Simulation summary

Calculations on Ti$_{11}$Rh$_4$Pd$_9$ (No. 65) with r2SCAN meta-GGA yield a nearest-neighbour Ti–Rh distance of 2.56 angstrom, a nearest-neighbour Ti–Pd distance of 2.58 angstrom, a nearest-neighbour Rh–Pd distance of 2.77 angstrom and a closest Ti–Ti contact distance of 2.80 angstrom.
Calculations on Sr$_2$Au$_5$Si$_3$ (No. 72) with r2SCAN meta-GGA yield a nearest-neighbour Au–Si distance of 2.45 angstrom and a nearest-neighbour Sr–Au distance of 3.26 angstrom.